With MACE-MPA-0 (machine-learned potential), we obtain for rhombohedral lanthanum aluminum oxide in #167 a heat of formation of -3.47 eV per atom. When LaAlO3 (R-3c) is measured, the formation enthalpy is -1801.6 kJ/mol (perovskite, 298 K).
Calculations on Hf<sub>2</sub>GeSi<sub>3</sub>N<sub>8</sub> in #6 with PET-MAD-S 1.6+D3(BJ) (machine-learned potential) yield a heat of formation of -1.15 eV per atom.
Calculations on MgCdZn<sub>2</sub>O<sub>4</sub> in #6 with r2SCAN (remark: doubtful: it includes the strain energy of another functional's geometry) yield a heat of formation of -1.80 eV per atom.
With PBEsol, we obtain for Cu<sub>2</sub>InAlO<sub>4</sub> in #12 a heat of formation of -1.62 eV per atom.
Calculations on BaSrF2I2 in R-3m with PBE (remark: doubtful: it includes the strain energy of another functional's geometry) yield a heat of formation of -2.65 eV per atom.
With SevenNet-0 (machine-learned potential), we obtain for ScCd<sub>3</sub> in #194 a heat of formation of -0.23 eV per atom.
Calculations on TaVC<sub>2</sub> in #123 with PBEsol yield a heat of formation of -0.54 eV per atom.
With PBEsol, we obtain for FeCoPt<sub>2</sub> in #47 a heat of formation of -0.14 eV per atom.
Calculations on RuCoGeSi in #4 with PBEsol yield a heat of formation of -0.45 eV per atom.
Calculations on Sn<sub>3</sub>PbS<sub>4</sub> in #221 with PBEsol yield a heat of formation of -0.48 eV per atom.
Calculations on Ta2Nb2As3P in P1 with PET-MAD-S 1.6 (machine-learned potential) yield a heat of formation of -0.79 eV per atom.
With PBE, we obtain for chalcopyrite CGSe in #122 (remark: doubtful: it includes the strain energy of another functional's geometry) a heat of formation of -0.47 eV per atom. Experimentally, it has a formation enthalpy of -316.6 kJ/mol.